DFT results

hexagonal SrAg4Al6 (space group P-6m2); r2SCAN; bulk modulus: 82 GPa
BaCrF5 (space group P212121); r²SCAN+rVV10; bulk modulus: 59 GPa
triclinic K2Mo2O7 (space group P-1); r2SCAN; bulk modulus: 33 GPa
Sr2V3O9 (space group Cc); r²SCAN+rVV10; bulk modulus: 95 GPa
monoclinic SnBr4 (space group P21/c); r²SCAN+rVV10; bulk modulus: 8 GPa
hexagonal Zr2GeN (space group P63/mmc); PBEsol; bulk modulus: 169 GPa
triclinic Cu8CoMn7O16 (space group P-1); r²SCAN+U; bulk modulus: 133 GPa
orthorhombic Cs2HfO3 (space group Cmcm); r²SCAN+rVV10; bulk modulus: 52 GPa
Cs2SnSe3 (space group C2/m); r²SCAN+rVV10; bulk modulus: 15 GPa
bcc Cr; r2SCAN; bulk modulus: 108 GPa; vs measured: bulk modulus 160.2 GPa
monoclinic Mg2GaSbN4 (space group Pc); r2SCAN; bulk modulus: 142 GPa
GdBN2 (space group R-3c); r2SCAN; bulk modulus: 165 GPa